First-principles data

r²SCAN+rVV10 predicts that the etch step F2(g) → F (on a further H) + F (on a further Si), with the surface's Si-H parted, which frees HF (the first reaction of F2 near the Si-Si back bond of (*Si)SiF3; once the site has reacted with 2 HF) on Si(111) with one H bonded to every outermost Si atom (A = 1.15 nm² per surface cell) has a reaction ZPE change, ΔZPE_rxn (product minus separated reactants) of 0.06 eV.